compound & system & functional & remark & adsorption energy (negative if bound) [eV] \\
\hline
Hf(NMe2)4 adsorbed on bare monoclinic HfO2(-111) & coverage 0.76 per nm², intact & ωB97M-V//r2SCAN+rVV10 & not checked against measurements & -4.24 \\
AlMe2Cl adsorbed on a free sheet of graphene & coverage 0.77 per nm², intact & r2SCAN+rVV10 & not checked against measurements; counts from the monomer, though the vapour can be largely dimers & -0.50 \\